Compound  Space group  System  Method  Remark  Hole mass (harmonic mean over directions) [m_e]
SiP2O6F2  P-3  +1.5% biaxial strain in the (0001) plane, other dimensions held  HSE06+D3  doubtful  2.572
C₁₈H₁₂Br₄  P1̄, No. 2  -  TM  -  0.572